Q: What does DFT (r2SCAN) give for Mg8Sn3Si (Pm-3m) (remark: doubtful: it includes the strain energy of another functional's geometry)?
A: The ΔE_mix vs. Fm-3m Mg2Si and Fm-3m Mg2Sn is 14.74 meV/atom.